DFT results

TaW₂MoSe₈ in P6̄m2, #187 by PBE+D3(BJ) => electronic density of states near the Fermi level (within about 0.4 eV) 0.202 states/eV per atom
V₂RhCoGe₂ in Pmn2₁, #31 by DFT-r2SCAN => electronic density of states near the Fermi level (within about 0.4 eV) 0.796 states/eV per atom
Nb₂TiWO₈ in Cm, #8, +0.75% [001] uniaxial strain by DFT-r2SCAN => electronic density of states near the Fermi level (within about 0.4 eV) 0.343 states/eV per atom, energy difference ΔE with respect to the unstrained lattice 0.132 meV per atom, stress along the uniaxial loading direction (positive for tension) 0.473 GPa
Hf₃NbO₈ in Cmmm, #65 by DFT-PBE (remark: doubtful) => electronic density of states near the Fermi level (within about 0.4 eV) 0.341 states/eV per atom
Zr₁₀AlCd₆Sn in P3̄1m, #162 by DFT-PBEsol => electronic density of states near the Fermi level (within about 0.4 eV) 1.105 states/eV per atom
MoFeCo₂P₂ in P6̄2m, #189, uniaxial [0001] strain of +3%, laterally clamped by DFT-PBE => electronic density of states near the Fermi level (within about 0.4 eV) 0.763 states/eV per atom, spin polarisation near the Fermi level -17.92 %, largest local spin magnetic moment μ_spin 1.905 μ_B, energy difference ΔE with respect to the unstrained lattice 10.88 meV per atom, stress along the uniaxial loading direction (positive for tension) 9.585 GPa
RuCo₃PdSi₁₀ in Imm2, #44 by DFT (LDA) => electronic density of states near the Fermi level (within about 0.4 eV) 0.384 states/eV per atom
TiGeSi in P2, #3, pressure: 8 GPa by DFT-PBE => electronic density of states near the Fermi level (within about 0.4 eV) 0.355 states/eV per atom
MnFe₂CoNi₈ in P4/mmm, #123 by DFT (LDA) => electronic density of states near the Fermi level (within about 0.4 eV) 1.063 states/eV per atom, spin polarisation near the Fermi level -27.07 %, largest local spin magnetic moment μ_spin 2.840 μ_B
HfTiV2O8 in C222, on the lattice of HfTiZr2O8 by vdW-DF-cx (remark: doubtful) => electronic density of states near the Fermi level (within about 0.4 eV) 0.456 states/eV per atom, spin polarisation near the Fermi level 97.46 %
FeIr in R-3m, -3% biaxial strain in the (0001) plane by DFT-PBEsol (remark: doubtful: the average over energy may be far from the value at the Fermi level itself, and can even change the other way) => electronic density of states near the Fermi level (within about 0.4 eV) 0.895 states/eV per atom
WGe₂SiO₈ in Immm, #71, (001) biaxial strain, ε_∥ = +2.4%, ε_⊥ = 0 by DFT (LDA) => electronic density of states near the Fermi level (within about 0.4 eV) 0.217 states/eV per atom, energy difference ΔE with respect to the unstrained lattice 19.51 meV per atom, average of the two in-plane principal stresses (tension taken as positive) 12.74 GPa